Relaxed structures from a DFT study of MoOF4 adsorbed on Mo(110) precovered with 3.6 C2H5 per nm²

They can include metastable forms and reference structures, such as a clean host or a free molecule. Learned potentials proposed many of the starting structures, and made any amorphous part.

A slab (C8F4H20Mo65O), relaxed in rev-vdW-DF2 with the first 32 atoms held:
98
Lattice="10.9074 0 0 -3.6358 10.2836 0 0 0 22.5" pbc="T T F"
Mo 0 0 6
Mo 2.727 0 6
Mo 5.454 0 6
Mo 8.181 0 6
Mo -0.909 2.571 6
Mo 1.818 2.571 6
Mo 4.545 2.571 6
Mo 7.272 2.571 6
Mo -1.818 5.142 6
Mo 0.909 5.142 6
Mo 3.636 5.142 6
Mo 6.363 5.142 6
Mo -2.727 7.713 6
Mo 0 7.713 6
Mo 2.727 7.713 6
Mo 5.454 7.713 6
Mo 0.909 1.285 8.226
Mo 3.636 1.285 8.226
Mo 6.363 1.285 8.226
Mo 9.089 1.285 8.226
Mo 0 3.856 8.226
Mo 2.727 3.856 8.226
Mo 5.454 3.856 8.226
Mo 8.181 3.856 8.226
Mo -0.909 6.427 8.226
Mo 1.818 6.427 8.226
Mo 4.545 6.427 8.226
Mo 7.272 6.427 8.226
Mo -1.818 8.998 8.226
Mo 0.909 8.998 8.226
Mo 3.636 8.998 8.226
Mo 6.363 8.998 8.226
Mo -0.01 0.029 10.437
Mo 8.183 0.005 10.444
Mo 8.161 7.664 10.426
Mo 2.742 0.002 10.474
Mo 5.451 0.003 10.476
Mo -0.885 2.566 10.495
Mo 1.817 2.567 10.477
Mo 4.55 2.597 10.453
Mo 7.278 2.57 10.472
Mo -1.806 5.125 10.461
Mo 0.901 5.129 10.466
Mo 6.351 5.136 10.509
Mo 3.64 5.153 10.453
Mo -0.014 7.721 10.465
Mo 2.711 7.715 10.466
Mo 5.445 7.714 10.46
Mo 6.335 1.326 12.568
Mo 3.68 1.358 12.64
Mo 2.762 3.942 12.571
Mo 8.222 3.917 12.601
Mo 1.869 6.483 12.559
Mo -1.9 9.015 12.55
Mo 3.583 9.023 12.606
Mo 6.364 8.966 12.569
Mo 9.087 1.192 12.672
Mo 0.905 1.267 12.696
Mo 0.026 3.891 12.702
Mo 5.478 3.873 12.696
Mo -0.874 6.418 12.664
Mo 4.525 6.461 12.722
Mo 7.246 6.457 12.653
Mo 0.873 9.026 12.835
O -0.75 8.054 13.965
C 7.509 0.436 14.353
C 4.181 4.569 14.446
C 6.141 7.487 14.402
H 0.782 3.397 14.55
C -1.122 4.618 14.494
H 9.678 1.132 14.64
H 6.134 3.423 14.605
H 6.247 8.595 14.635
H 3.669 9.634 14.632
H 6.57 0.946 14.717
H 3.183 4.077 14.663
H 7.607 5.848 14.686
Mo -0.91 10.003 14.722
F 1.133 1.071 14.848
F 3.719 1.456 14.824
H 8.783 4.166 14.752
H 4.021 5.609 14.818
H -1.181 5.675 14.833
H 5.097 7.273 14.753
F 1.024 9.375 15.043
C 8.69 0.935 15.19
C -0.006 3.899 15.23
C 5.272 3.863 15.241
C 7.177 6.742 15.235
H 8.005 7.396 15.532
H 8.444 1.874 15.706
H 4.895 2.993 15.788
H -0.345 3.058 15.85
H 0.6 4.594 15.83
H 9.02 0.19 15.932
H 5.794 4.545 15.921
H 6.737 6.286 16.135
F -1.997 9.15 16.083

A slab (C8F4H20Mo65O), relaxed in rev-vdW-DF2 with the first 32 atoms held:
98
Lattice="10.9074 0 0 -3.6358 10.2836 0 0 0 22.5" pbc="T T F"
Mo 0 0 6
Mo 2.727 0 6
Mo 5.454 0 6
Mo 8.181 0 6
Mo -0.909 2.571 6
Mo 1.818 2.571 6
Mo 4.545 2.571 6
Mo 7.272 2.571 6
Mo -1.818 5.142 6
Mo 0.909 5.142 6
Mo 3.636 5.142 6
Mo 6.363 5.142 6
Mo -2.727 7.713 6
Mo 0 7.713 6
Mo 2.727 7.713 6
Mo 5.454 7.713 6
Mo 0.909 1.285 8.226
Mo 3.636 1.285 8.226
Mo 6.363 1.285 8.226
Mo 9.089 1.285 8.226
Mo 0 3.856 8.226
Mo 2.727 3.856 8.226
Mo 5.454 3.856 8.226
Mo 8.181 3.856 8.226
Mo -0.909 6.427 8.226
Mo 1.818 6.427 8.226
Mo 4.545 6.427 8.226
Mo 7.272 6.427 8.226
Mo -1.818 8.998 8.226
Mo 0.909 8.998 8.226
Mo 3.636 8.998 8.226
Mo 6.363 8.998 8.226
Mo 4.549 2.601 10.442
Mo -0.007 7.727 10.444
Mo 8.152 7.684 10.445
Mo 0.008 0 10.473
Mo 2.731 -0.001 10.461
Mo 5.435 0.015 10.483
Mo 8.19 0.003 10.463
Mo -0.898 2.579 10.476
Mo 1.82 2.569 10.451
Mo 7.268 2.575 10.465
Mo 0.901 5.139 10.468
Mo 3.64 5.145 10.455
Mo 6.344 5.141 10.503
Mo 9.086 5.136 10.462
Mo 2.716 7.708 10.463
Mo 5.436 7.716 10.455
Mo 0.866 1.276 12.642
Mo 6.313 1.348 12.562
Mo 2.727 3.919 12.564
Mo 8.193 3.928 12.618
Mo -0.927 6.375 12.594
Mo 1.794 6.508 12.567
Mo 7.212 6.469 12.629
Mo -1.784 8.876 12.624
Mo 3.663 9.045 12.604
Mo 3.64 1.334 12.701
Mo 8.999 1.292 12.685
Mo 0.025 3.825 12.703
Mo 5.438 3.885 12.697
Mo 4.536 6.486 12.702
Mo 0.93 9.015 12.68
Mo 6.373 9.001 12.685
O -3.033 9.958 13.943
C 7.501 0.474 14.363
C 4.098 4.544 14.447
C -1.156 4.703 14.428
C 6.104 7.347 14.482
H 9.65 1.26 14.621
H 0.669 3.353 14.61
H 6.088 3.462 14.614
H 3.682 9.66 14.618
H 6.56 0.964 14.74
H 3.126 4 14.661
H 8.728 4.301 14.703
H -1.184 5.782 14.732
H 5.026 7.082 14.694
H 6.029 8.459 14.685
Mo -1.064 10.211 14.706
F 3.789 1.542 14.847
H 3.891 5.573 14.812
F -1.473 8.235 14.836
F 0.76 9.3 14.861
C 8.69 0.971 15.188
C 5.222 3.9 15.247
C -0.081 3.979 15.231
H 7.371 5.803 15.434
C 6.954 6.799 15.647
H 8.429 1.869 15.766
H 4.879 3.038 15.829
H 0.563 4.683 15.774
H 7.796 7.47 15.847
H 9.081 0.198 15.869
F 1.548 1.058 15.908
H -0.478 3.222 15.921
H 5.726 4.625 15.892
H 6.351 6.714 16.568

A slab (C8F4H20Mo65O), relaxed in rev-vdW-DF2 with the first 32 atoms held:
98
Lattice="10.9074 0 0 -3.6358 10.2836 0 0 0 22.5" pbc="T T F"
Mo 0 0 6
Mo 2.727 0 6
Mo 5.454 0 6
Mo 8.181 0 6
Mo -0.909 2.571 6
Mo 1.818 2.571 6
Mo 4.545 2.571 6
Mo 7.272 2.571 6
Mo -1.818 5.142 6
Mo 0.909 5.142 6
Mo 3.636 5.142 6
Mo 6.363 5.142 6
Mo -2.727 7.713 6
Mo 0 7.713 6
Mo 2.727 7.713 6
Mo 5.454 7.713 6
Mo 0.909 1.285 8.226
Mo 3.636 1.285 8.226
Mo 6.363 1.285 8.226
Mo 9.089 1.285 8.226
Mo 0 3.856 8.226
Mo 2.727 3.856 8.226
Mo 5.454 3.856 8.226
Mo 8.181 3.856 8.226
Mo -0.909 6.427 8.226
Mo 1.818 6.427 8.226
Mo 4.545 6.427 8.226
Mo 7.272 6.427 8.226
Mo -1.818 8.998 8.226
Mo 0.909 8.998 8.226
Mo 3.636 8.998 8.226
Mo 6.363 8.998 8.226
Mo 4.56 2.575 10.436
Mo -1.805 5.12 10.433
Mo 8.164 7.703 10.406
Mo 2.734 0.013 10.49
Mo 5.434 0.007 10.477
Mo 8.182 0 10.483
Mo 10.885 0.018 10.494
Mo -0.881 2.549 10.476
Mo 1.829 2.554 10.499
Mo 7.288 2.562 10.485
Mo 0.91 5.142 10.464
Mo 3.63 5.135 10.45
Mo 6.357 5.127 10.453
Mo -0.002 7.708 10.494
Mo 2.71 7.74 10.48
Mo 5.449 7.721 10.45
Mo 6.425 1.346 12.6
Mo -0.01 3.936 12.619
Mo 2.81 3.868 12.566
Mo 8.26 3.888 12.594
Mo 7.302 6.385 12.553
Mo -0.909 6.467 12.637
Mo 4.557 6.471 12.586
Mo -1.921 9.024 12.572
Mo 3.585 8.981 12.606
Mo 0.958 1.272 12.732
Mo 3.724 1.405 12.688
Mo 5.532 3.92 12.688
Mo 1.856 6.362 12.692
Mo 6.333 8.921 12.699
Mo 9.089 1.292 12.757
Mo 0.927 9.021 12.778
O -0.703 8.05 13.946
C 1.568 4.702 14.351
C 7.055 4.782 14.375
C 4.801 8.017 14.385
C 7.6 1.027 14.609
H 0.598 4.154 14.611
H 7.24 5.886 14.596
H 4.631 6.899 14.581
H 1.644 6.994 14.601
H 6.983 8.751 14.631
H 9.855 1.384 14.652
H 2.361 3.989 14.721
H 4.914 4.009 14.678
Mo -0.869 10 14.734
F 3.817 1.436 14.843
H 6.749 1.708 14.847
H 7.999 4.316 14.769
H 3.878 8.455 14.843
F 1.218 1.133 14.886
H 7.324 0.048 15.02
F 1.054 9.354 15.04
C 5.869 4.317 15.232
C 1.618 5.991 15.173
C 6.028 8.444 15.194
C 8.88 1.532 15.257
H 8.863 2.601 15.498
H 2.513 6.036 15.812
H 0.715 6.128 15.785
H 6.426 7.624 15.812
H 6.124 3.448 15.854
H 5.503 5.124 15.888
H 5.818 9.295 15.852
F -2.064 9.099 15.956
H 9.139 0.968 16.168

A slab (C8F4H20Mo65O), relaxed in rev-vdW-DF2 with the first 32 atoms held:
98
Lattice="10.9074 0 0 -3.6358 10.2836 0 0 0 22.5" pbc="T T F"
Mo 0 0 6
Mo 2.727 0 6
Mo 5.454 0 6
Mo 8.181 0 6
Mo -0.909 2.571 6
Mo 1.818 2.571 6
Mo 4.545 2.571 6
Mo 7.272 2.571 6
Mo -1.818 5.142 6
Mo 0.909 5.142 6
Mo 3.636 5.142 6
Mo 6.363 5.142 6
Mo -2.727 7.713 6
Mo 0 7.713 6
Mo 2.727 7.713 6
Mo 5.454 7.713 6
Mo 0.909 1.285 8.226
Mo 3.636 1.285 8.226
Mo 6.363 1.285 8.226
Mo 9.089 1.285 8.226
Mo 0 3.856 8.226
Mo 2.727 3.856 8.226
Mo 5.454 3.856 8.226
Mo 8.181 3.856 8.226
Mo -0.909 6.427 8.226
Mo 1.818 6.427 8.226
Mo 4.545 6.427 8.226
Mo 7.272 6.427 8.226
Mo -1.818 8.998 8.226
Mo 0.909 8.998 8.226
Mo 3.636 8.998 8.226
Mo 6.363 8.998 8.226
Mo -1.788 5.119 10.449
Mo 8.158 7.677 10.434
Mo 4.546 10.281 10.447
Mo 2.74 0.006 10.478
Mo 10.894 0.004 10.458
Mo -0.88 2.582 10.48
Mo 1.823 2.563 10.484
Mo 4.559 2.588 10.468
Mo 7.282 2.578 10.458
Mo 0.901 5.138 10.472
Mo 6.355 5.128 10.495
Mo 3.648 5.154 10.464
Mo -0.018 7.726 10.456
Mo 2.71 7.728 10.468
Mo 5.446 7.726 10.463
Mo 1.806 10.273 10.453
Mo 7.236 6.421 12.531
Mo -1.881 9.026 12.547
Mo 9.155 1.193 12.581
Mo 6.368 1.313 12.557
Mo 2.779 3.901 12.573
Mo 1.837 6.454 12.556
Mo 3.639 9.078 12.61
Mo 0.945 1.273 12.728
Mo 3.66 1.389 12.659
Mo 5.555 3.822 12.711
Mo 8.201 3.847 12.669
Mo -0.024 3.887 12.709
Mo -0.883 6.396 12.676
Mo 4.527 6.417 12.663
Mo 6.359 8.962 12.707
Mo 0.942 9.036 12.802
O -0.695 8.064 13.923
C 6.642 2.792 14.445
C 2.916 5.704 14.4
C 5.133 9.857 14.402
H 0.748 3.386 14.543
C -1.089 4.718 14.54
H 8.801 0.687 14.634
H 6.468 1.683 14.635
H 6.987 8.563 14.628
H 4.851 4.077 14.709
H 2.834 4.612 14.685
H 1.918 6.133 14.716
H 4.094 9.544 14.716
Mo -0.843 9.979 14.729
F 3.784 1.436 14.838
H 7.688 2.934 14.787
H -1.008 5.791 14.838
H 4.999 6.529 14.77
F 1.186 1.03 14.887
H 8.799 4.44 14.874
F 1.083 9.336 15.037
C -0.029 3.886 15.24
C 6.191 9.151 15.232
C 5.687 3.599 15.31
C 3.986 6.38 15.263
H 3.64 7.374 15.576
H -0.446 3.028 15.784
H 6.205 4.425 15.815
H 6.818 9.845 15.801
H 0.612 4.483 15.906
H 5.773 8.383 15.896
H 5.139 2.979 16.035
F -1.865 9.038 16.072
H 4.233 5.786 16.159

A slab (C8H20Mo64), relaxed in rev-vdW-DF2 with the first 32 atoms held:
92
Lattice="10.9074 0 0 -3.6358 10.2836 0 0 0 22.5" pbc="T T F"
Mo 0 0 6
Mo 2.727 0 6
Mo 5.454 0 6
Mo 8.181 0 6
Mo -0.909 2.571 6
Mo 1.818 2.571 6
Mo 4.545 2.571 6
Mo 7.272 2.571 6
Mo -1.818 5.142 6
Mo 0.909 5.142 6
Mo 3.636 5.142 6
Mo 6.363 5.142 6
Mo -2.727 7.713 6
Mo 0 7.713 6
Mo 2.727 7.713 6
Mo 5.454 7.713 6
Mo 0.909 1.285 8.226
Mo 3.636 1.285 8.226
Mo 6.363 1.285 8.226
Mo 9.089 1.285 8.226
Mo 0 3.856 8.226
Mo 2.727 3.856 8.226
Mo 5.454 3.856 8.226
Mo 8.181 3.856 8.226
Mo -0.909 6.427 8.226
Mo 1.818 6.427 8.226
Mo 4.545 6.427 8.226
Mo 7.272 6.427 8.226
Mo -1.818 8.998 8.226
Mo 0.909 8.998 8.226
Mo 3.636 8.998 8.226
Mo 6.363 8.998 8.226
Mo 0.006 0.005 10.483
Mo 2.737 0.007 10.457
Mo 8.182 0.006 10.463
Mo -0.907 2.58 10.472
Mo 1.799 2.57 10.457
Mo 4.535 2.579 10.47
Mo 7.271 2.568 10.474
Mo -1.816 5.136 10.462
Mo 0.906 5.136 10.476
Mo 3.645 5.138 10.461
Mo 6.355 5.125 10.461
Mo -2.714 7.716 10.46
Mo 0 7.739 10.454
Mo 2.737 7.705 10.454
Mo 5.453 7.716 10.455
Mo 1.826 10.28 10.477
Mo 0.907 1.287 12.568
Mo 3.635 1.274 12.598
Mo 6.299 1.314 12.589
Mo 2.763 3.89 12.604
Mo 8.205 3.93 12.609
Mo -0.867 6.373 12.614
Mo 4.51 6.439 12.626
Mo 1.784 6.492 12.582
Mo 7.275 6.468 12.599
Mo 0.891 9 12.575
Mo 6.365 8.995 12.592
Mo 9.062 1.249 12.698
Mo 0.017 3.851 12.71
Mo 5.475 3.891 12.709
Mo -1.845 8.96 12.71
Mo 3.697 8.978 12.652
C 7.509 0.453 14.354
C -1.172 4.718 14.43
C 4.247 4.75 14.411
C 7.54 8.145 14.394
H 7.37 7.036 14.622
H 3.694 9.645 14.64
H 6.548 0.953 14.694
H 9.648 1.221 14.667
H 0.664 3.418 14.664
H 6.098 3.482 14.669
H 3.205 4.375 14.663
H 8.7 4.366 14.717
H -1.183 5.823 14.681
H 4.203 5.844 14.698
H -1.185 8.808 14.656
H 6.602 8.625 14.79
C 8.659 0.984 15.211
C -2.173 8.63 15.219
C -0.107 4.021 15.269
C 5.277 4.024 15.268
H 8.379 1.913 15.729
H -2.39 9.578 15.73
H 0.511 4.741 15.826
H 4.827 3.222 15.872
H 5.848 4.717 15.905
H 8.994 0.238 15.951
H -0.53 3.274 15.957
H -1.854 7.875 15.958
